Within full matrix elements in PBEsol, on HSE06's bands, barium diselenide (space group No. 15) is found to have a hole mobility μ_h (full matrix elements) of 4 cm² V⁻¹ s⁻¹.